First-principles data

| Formula | Symmetry | Case | Functional | Remark | Highest Γ-point phonon frequency [cm-1] |
|---|---|---|---|---|---|
| Hf-V compound HfV₃ | #225 | - | r²SCAN | without LO-TO splitting | 233 |
| Pd-Pt-Ag compound PdPt₅Ag₂ | #71 | uniaxially strained by +1.6% along [001], zero transverse strain | r²SCAN | without LO-TO splitting | 207 |
| lithium indium niobium oxide (LiIn₂NbO₆) | #146 | - | SevenNet-0+D3(BJ) (machine-learned potential) | without LO-TO splitting | 690 |
| Ta-W-Mo compound TaW₂Mo | #44 | - | EAM (force field) | without LO-TO splitting | 237 |
| ruthenium germanide (RuGe) | #221 | - | GGA-PBEsol | without LO-TO splitting | 169 |
| magnesium cadmium mercury sulfide (MgCdHg₃S₅) | #160 | -1.5% equibiaxial strain in (101̄0) | r²SCAN | without LO-TO splitting | 365 |
| In₅P₃As₂ | #160 | - | PET-MAD-S 1.6 (machine-learned potential) | without LO-TO splitting | 328 |
| Ag-Cu-In compound Ag₃CuIn₂ | #6 | - | GGA-PBEsol | without LO-TO splitting | 180 |
| RuNO₂F₆ | #65 | at p = 6 GPa | r2SCAN+D3(BJ) | without LO-TO splitting | 2464 |
| Ba₂PbO₄ (barium orthoplumbate) | #55 | - | GGA-PBEsol | without LO-TO splitting | 495 |
| PtIr2Cu3 | P-6m2 | +0.75% biaxial strain in the (0001) plane | MACE-MPA-0 (machine-learned potential) | without LO-TO splitting | 212 |
| Na2PdS2 | Cmc21 | - | SevenNet-l3i5 (machine-learned potential) | without LO-TO splitting | 299 |